We ran DFT (PBE) on monoclinic zirconium titanium tin sulfide (Zr2TiSnS8) (C2/m) (C2/m ordered phase, 67% dissimilar pairs) and found that its a is 12.40 Å, its unit-cell parameter b is 7.396 Å, its cell length c is 7.278 Å, its density is 3.602 g cm⁻³ and its mean nearest-neighbor separation is 2.512 Å.
We ran MACE-MPA-0 (machine-learned potential) on δ-Pd2Al3 (P-3m1) and found that its V/N is 16.2 Å³/atom.
When hexagonal tungsten platinum sulfide (WPtS4) (P-6m2) (pressure: 1.5 GPa) is calculated with optB88-vdW, the V/N is 18.6 Å³/atom.
When unstrained BP (sphalerite, F-43m) is measured, the density is 2.9 g/cm³ (low-temperature form). When wurtzite boron phosphide (under uniaxial strain of -1.5% in the [11-20] direction) is calculated with DFT (PBE), the a is 3.191 Å, the cell length c is 5.307 Å, the density is 2.991 g cm⁻³, the mean nearest-neighbor separation is 1.949 Å, the smallest first-neighbour distance of boron is 1.949 Å and the longest B bond length in the first coordination shell is 1.983 Å.